DFT results

Within OFR2, ScNbGa (P4/nmm) is found to have an E_form of -0.5 eV atom⁻¹.